Calculated properties

r²SCAN+rVV10 predicts that the etch step *WCl4 + *Cl → WCl5(g) (the W is an adatom, and takes Cl from the terrace) on W(110) at a terrace loading of 3.5 Cl/nm² (1.13 nm² supercell) (remark: the open-shell product is less sure) has a ZPE correction to the reaction energy with products fully separated of -0.03 eV.
HSE06 on r²SCAN geometries predicts that the T2 (I3) stacking fault on (0001) in silicon carbide (P6_3mc) (image separation of 50 Å) (remark: a shift away from the gap comes only from the repetition) has a calculated narrowing of the energy gap Eg of -0.010 eV, a ΔE_VBM (E_VBM minus that of the perfect crystal) of 0.035 eV and an E_CBM − E_CBM(perfect crystal) of 0.044 eV.
r²SCAN+rVV10 predicts that a free-standing (001) film of 7 cation layers cut from tetragonal (P42/nmc) Hf0.5Zr0.5O2 (indexed on a 3.6 × 3.6 × 5.2 Å cell, Hf and Zr in alternate planes, bare) (remark: not checked against measurements) has a surface energy γ (mean of both faces) of 1.70 J/m2, a total energy relative to the bulk m-phase (P21/c) of 483.5 meV per cation, an E_rel of the parent crystal (reference: bulk monoclinic P21/c) of 94.5 meV per cation and a magnitude of the vacuum-level step across the film of 0.01 eV.
transition-state theory on r²SCAN+rVV10 predicts that C6H6 adsorbed on bare (100) face of TiN (cell footprint 1.16 nm², gas pressure set to 10 Pa) (remark: not checked against measurements) has a log10 of the equilibrium fractional coverage of the molecular (non-dissociated) precursor state at 250 °C, ignoring its reactions of -4.2.
LDA + Kubo-Greenwood on PBEsol geometries predicts that randomly placed interstitial O atoms in Ru (P63/mmc) (6.2 per 100 lattice sites, atoms at rest, averaged over directions) (remark: not checked against measurements) has a residual (zero-temperature) resistivity of 41.1 micro-ohm cm and a ratio of residual resistivity ρ0 to defect content of 6.6 μΩ cm per % of sites.
RPBE//rev-vdW-DF2 predicts that the surface reaction Al(CH3CH(CH2)CH3)3F(ads) + TaF4(ads) → Al(CH3CH(CH2)CH3)2F(ads) + Ta(CH3CH(CH2)CH3)F4(ads) on Al3Ta(110) with Al termination (remark: this method puts whole depositions too far uphill) has a reaction energy at infinite separation of the adsorbed species of 0.01 eV.
transition-state theory on ωB97M-V//r²SCAN+rVV10 predicts that the reaction O-H* + O-HfCl3* → (O)2HfCl2* + HCl (later ligand exchange; following O-H* + HfCl4 → O-HfCl3* + HCl; the grafted Hf is bonded to two O and one OH of the surface) on hydroxylated monoclinic ZrO2(001), with 7.5 bridging OH per nm² (1.07 nm² cell) (remark: r2SCAN+rVV10 missed its lab check on barriers; a lower path may exist; the products lie above the transition state; the saddle may be that of another motion) has a log10[k(100 °C)/s⁻¹] of -13.9, a log10[k(200 °C)/s⁻¹] of -8.0, a log10[k(300 °C)/s⁻¹] of -4.3 and a log10[k(400 °C)/s⁻¹] of -1.6.
harmonic transition-state theory on RPBE//rev-vdW-DF2 gives the reaction SiBr2Cl* → SiBr2* + Cl* on Si-terminated ZrSi2(021) (axes c < a < b) (remark: the saddle has no imaginary mode on a rigid slab; the surface itself rearranges) a decadic logarithm of the forward rate coefficient in s⁻¹ at 200 °C of 4.5, a decadic logarithm of the forward rate coefficient in s⁻¹ at 300 °C of 5.9, a decadic logarithm of the forward rate coefficient in s⁻¹ at 400 °C of 6.8 and a log10 kb (s⁻¹ per site, unit coverages) at 300 °C of 0.0.
PBE0-D3(BJ) on a saddle from the learned potential OrbMol-v2 predicts that the oxo-transfer reaction Ru(C6H6) + N2O → RuO(C6H6) + N2 in the gas phase (remark: not checked against measurements; DFT didn't confirm this saddle) has a transition-state electronic energy relative to the separated reactants (triplet path, step 1 of 2) of -14.4 kJ/mol.
r²SCAN+rVV10//rev-vdW-DF2 predicts that the elementary step CH3F* → CH3* + F* at the Al/Ir-terminated (110) surface of IrAl (remark: not checked against measurements) has a reaction energy at infinite separation of the adsorbed species of -1.02 eV.
PW6B95-D3(BJ)//ωB97X-D3(BJ) predicts that the post-reaction complex in the gas-phase reaction of H2O with Si(OCH3)(OSiH3)3 to give Si(OH)(OSiH3)3 and CH3OH (singlet; second reactant: a molecular model of a methoxy group; surface modeled: silica) (remark: not checked against measurements) has a H(298 K) − ΣH(free reactants, 298 K) of -22.8 kJ/mol.
RPBE predicts that Bi diffusion along the Σ9 (221)[1-10] symmetric tilt grain boundary in fcc Cu (remark: the same calculation in r2SCAN missed its lab check) has a Q = E_f + Em along [1-10] (E_f = 0 if no defect must form) of 0.95 eV.
rev-vdW-DF2//r²SCAN+rVV10 predicts that F2 adsorbed on hydroxylated monoclinic HfO2(-111), with 2.3 terminal OH, 2.3 bridging OH and 2.3 H2O per nm² (coverage 0.76 × 10¹⁴ cm⁻², molecular state) (remark: not checked against measurements; at best metastable, as a reacted form is lower in r2SCAN+rVV10) has a ΔE_ads (negative means binding) of -0.37 eV.
RPBE-D3//r²SCAN+rVV10 predicts that TiCl4 adsorbed on GaAs(110), with one OH on each top Ga and one H on each top As (coverage 0.74 per nm², intact) (remark: not checked against measurements; the surface is metastable, as it has a lower form; at best metastable, as a reacted form is lower in r2SCAN+rVV10) has a ΔE_ads (negative means binding) of -0.98 eV.
ωB97M-V//ωB97X-D3(BJ) predicts that the dissociative (e,2e) ionization of gas-phase HfCl3(NH3) to NH3⁺ and neutral HfCl3 (remark: not checked against measurements) has a reaction threshold energy from thermochemistry at 0 K of 11.14 eV.
HSE06 (partly with r²SCAN force constants) + T-matrix and Boltzmann transport gives Ge on Al's site in wurtzite AlN (P63mc) (charge +1, no free-carrier scattering, 1e20 defects/cm³) (remark: the same calculation in r2SCAN missed its lab check on dopants that give free carriers; the defect's scattering is probably a little low) a 300 K lattice thermal conductivity k⊥c of 192 W m⁻¹ K⁻¹ and a lattice thermal conductivity along the c axis at 300 K of 186 W m⁻¹ K⁻¹.
transition-state theory on rev-vdW-DF2//r²SCAN+rVV10 predicts that (cyclopentadienyl)trimethoxohafnium adsorbed on bare Mo(110) surface (surface cell area 1.12 nm²) (remark: this method missed its lab check on desorption) has an Arrhenius E_des for intact molecular desorption at 250 °C of 2.83 eV, a log10(k_des/s⁻¹) for molecular desorption at 150 °C of -10.6, a log10(k_des/s⁻¹) for molecular desorption at 250 °C of -4.2, a log10(k_des/s⁻¹) for molecular desorption at 350 °C of 0.2 and a log10(k_des/s⁻¹) for molecular desorption at 450 °C of 3.3.
r²SCAN+rVV10 gives a shorted parallel-plate capacitor made of (0001)-oriented WZ ZnO and (111)-oriented, tantalum-terminated TaN electrodes (B1-phase TaN strained in plane to the film's lattice parameters, 8 cation layers in the film, monodomain) (remark: not checked against measurements; an interface reacted; carriers spilled into the film in r2SCAN+rVV10, so barriers and fields reflect a pinned band edge, not the interface) a zero-field out-of-plane polarisation of the structure at the film centre, referenced to the layered hexagonal structure of 84.9 μC/cm².
r²SCAN with semicore states predicts that an O atom (bonded to 3 Ga at 1.80 to 1.94 Å) in In-Ga-O in the amorphous phase (In:Ga at. ratio 1:5) (defect-free, melt-quenched sample 1) (remark: such values missed their lab check; a learned potential made the glass) has a ¹⁷O quadrupole coupling constant (C_Q) of 4.05 MHz.
HSE06 on r²SCAN geometries predicts that an O atom (bonded to 2 In and 2 Zn; 2.93 Å from the defect) at an O vacancy holding two H (charge 0; as two H on metals; the missing O was bonded to 1 In and 3 Zn; nearest metals Zn at 2.1 Å, Zn at 2.1 Å, Zn at 2.3 Å, In at 2.3 Å and Zn at 3.2 Å) in In-Zn-O in the amorphous phase (In:Zn at. ratio 1:3) (remark: such values missed their lab check; a learned potential made the glass) has a ¹⁷O quadrupole coupling constant (C_Q) of -1.10 MHz.
one-shot HSE06 on r²SCAN+rVV10 orbitals and geometries gives the 7-cation-layer α-Al2O3(0001) slab (corundum, R-3c) in vacuum (indexed on a 4.8 × 4.8 × 13.0 Å cell, 2×2 cell, bare, doped with 1 Y for Al per 78 Å² cell, dopants in the second cation layer) (remark: the same calculation in r2SCAN+rVV10 missed its lab check) a segregation energy of Y dopants from mid-film sites (negative if energetically favourable) of -0.131 eV per Y.
a collision-limit estimate on ωB97M(2)//PBE0-D3(BJ) with Lindemann falloff gives the gas-phase reaction Al(EtCp)(CH3)2 → Al(cyclo[C(CH2)CHCHCHCH])(CH3)2 + CH3 (remark: not checked against measurements) a log10(k_max / s⁻¹) at 300 °C in 100 Pa N2, with k_max an upper bound on the rate constant of -10.5.
r²SCAN ΔSCF on r²SCAN+rVV10 geometries gives bare tetragonal W2N(001), of the β-Mo2N type (remark: its lab check passed, but had no case like this; the surface is metastable, as it has a lower form) a bulk N 1s BE (interior line, vs. EF, calibrated to one measured peak) of 398.43 eV.
RPBE gives dangling bond on a silicon atom with two nitrogen and one oxygen nearest neighbors, in the vicinity of the Si2N2O/Si(001) interface (3.4 Å into the amorphous Si2N2O from interface 2, total charge 0, reaction: Si-F + H2O → Si-OH + HF) (remark: one path at one site in one model; the end differs between HSE06 and r2SCAN; not checked against measurements) a total-energy change from initial to final state of 1.53 eV.
DFT (r2SCAN) gives Ru at the Si position in titanium disilicide (Fddd) (a shortest, b intermediate, c longest) a relaxation volume V_rel calculated with a supercell of 192 lattice sites of 3.4 Å3, a shortest defect–Ti distance of 2.53 Å, a distance of the Ru defect atom from the centre of its site of 0.30 Å and a net atomic charge of the Ru defect atom from Bader analysis of -0.93 e.
B3LYP-D4/C-PCM gives transition state 3 of the Si(NH2)3-N(CH3)SiH3 + HF2⁻ reaction in water (Si–N scission pathway, cluster model of SiCN) (3 further explicit waters, etchant at 1 mol/L, associative path; at this point: H transfer) a Si(central)–N(leaving) bond length of 2.057 Å and an unsigned wavenumber of the imaginary mode of 673 cm⁻¹.
rev-vdW-DF2 gives the reaction SiHF2* → SiF2* + H* on Si-terminated IrSi(011) (axes b < a < c) (remark: not checked against measurements) a reaction energy at infinite separation of the adsorbed species of -0.30 eV.
r²SCAN with half a core hole gives an O atom (neighbours In at 2.01 Å (which has 4 O), In at 2.17 Å (6 O), In at 2.30 Å (6 O), Zn at 2.32 Å (5 O); 2.28 Å from the defect) at an O vacancy (charge +2; the missing O was bonded to 2 In and 1 Zn; nearest metals Zn at 2.0 Å, In at 2.4 Å, In at 2.6 Å, In at 3.1 Å and Zn at 3.1 Å) in non-crystalline In–Ga–Zn oxide with [In]:[Ga]:[Zn] = 4:2:3 (1 eV smearing, energy calibration from the experimental ZnO peak position) (remark: not checked against measurements; a learned potential made the glass) a peak absorption cross section at the oxygen K edge (1st peak out of 3) of 1.24 Mb, a peak absorption cross section at the oxygen K edge (2nd peak out of 3) of 0.69 Mb and an O K-edge absorption cross section at the 3rd of 3 peaks of 0.73 Mb.
LAK ΔSCF on r²SCAN geometries gives a hydroxyl's O at interstitial H (charge -1; with two electrons trapped on metals) in In-Zn-O in the amorphous phase (In:Zn at. ratio 2:1) (remark: a learned potential made the glass; without the cell's charged background, about 0.2 eV higher per unit of positive charge; most sites may ionize in a larger cell; some sites aren't minima in HSE06; most sites include a lasting rearrangement of the glass; most sites are probably less stable than at charge +1) a ΔEB(O 1s) relative to the O average in the defect-free film (mean of 8 sites) of 1.11 eV, an O 1s chemical shift with respect to the average O 1s binding energy in the defect-free film, lowest of 8 sites of 0.65 eV and an Eb(O 1s, highest of 8 sites) − Eb(O 1s, defect-free film mean) of 1.50 eV.
DFT (r2SCAN) predicts that an In atom (neighbours O at 2.08, 2.12, 2.15, 2.22 and 2.31 Å; H at 1.91 Å; nearest metal Zn at 3.12 Å; 1.91 Å from the defect) at an O vacancy holding two H (charge +2; as one H on metal and a hydroxyl; the missing O was bonded to 4 In; nearest metals In at 2.3 Å, In at 2.3 Å, In at 2.3 Å, In at 2.6 Å and Ga at 3.6 Å) in low-density a-InGaZnO4 (ρ = 5.53 g/cm³) (remark: such values missed their lab check, which had only other elements; a learned potential made the glass) has a QCC C_Q for In-115 of -178 MHz and an EFG asymmetry parameter η of 0.51.
hybrid DFT (HSE06) predicts that Bi at the Ga position in monoclinic gallium oxide (lowest-energy structure taken separately for each charge) (remark: the supercell may bias an open shell's anisotropy; not checked against measurements) has a lowest principal value of the elastic dipole tensor for q = +1, EF = E_VBM (positive = expansive) of 13.6 eV, an intermediate principal component of the defect elastic dipole in charge state +1, Fermi energy at the valence-band maximum, positive for a defect that expands the host of 15.4 eV and an elastic dipole tensor, max. principal value (q = +1, EF at VBM, > 0 for expansion) of 18.0 eV.
DFT (r2SCAN) gives an ordered alloy with Be substituting for 1 of 16 Si atoms in silicon (Fd-3m) (neutral Si15Be supercell, space group F-43m, (111)[11-2] shear, all other stress components relaxed) an ε⊥ (normal to the slip plane) at shear strain γ = 21% of -0.7 %, an ε⊥ (normal to the slip plane) at shear strain γ = 24.5% of -0.8 %, an ε⊥ (normal to the slip plane) at shear strain γ = 28% of -0.8 %, an ε⊥ (normal to the slip plane) at shear strain γ = 31.5% of -0.8 %, an ε⊥ (normal to the slip plane) at shear strain γ = 35% of -1.0 % and an ε⊥ (normal to the slip plane) at shear strain γ = 38.5% of -1.3 %.